Calculated properties

hexagonal Sc₂AgNaO₄(101̄0) [P6₃/mmc]
functional: band alignment (HSE06, as a correction to r2SCAN+rVV10)
lower of the HSE06 electron and hole injection barriers from InP: 0.66 eV
HSE06 valence band offset (hole barrier) from InP at the most stable surface: 0.66 eV
conduction-band discontinuity with respect to InP (HSE06 hybrid functional, lowest-energy surface): 2.13 eV